First-principles data

Compound, Symmetry, Theory, Absorption cross section per unit volume of a small sphere in water from 400 to 700 nm [μm²/μm³], Absorption cross section per unit volume of a small sphere in water from 700 to 1350 nm [μm²/μm³]
Ni3Ca2Ge5, "Ibam, orthorhombic", DFT (r2SCAN), 18, 6.0
CaHfAsP, R3m, DFT (r2SCAN), 17, 3.2
ZnRh3Y2, "R-3m, rhombohedral", DFT (r2SCAN), 14, 4.5
PtScP, "Pnma, orthorhombic", DFT (r2SCAN), 10, 2.9